Formula, Space group, Theory, K_0 [GPa]
RaPdCl6, R-3m, PET-MAD-S 1.6 (machine-learned potential), 22
LaTaN2S, P4mm, PET-OMat-S (machine-learned potential), 104
Mg3GaN3, P4/mmm, PBEsol, 105
SrLaZnNbO6, P1, SevenNet-0 (machine-learned potential), 130
Mg3IrAu2, P4/mmm, PBEsol, 108
KNaSe, F-43m, PET-OMAD-S (machine-learned potential), 20
Hf2TiS4Se2, Cm, SevenNet-0+D3(BJ) (machine-learned potential), 44
Zn6TiO8, Fm-3m, PBEsol, 160
WRu2Ni, P4/mmm, PBEsol, 318
Na5BrI4, I4/mmm, PET-MAD-S 1.6 (machine-learned potential), 19
TiVTa2O8, Imm2, PBEsol, 226
IrCuAl4, C2/m, HSE06, 139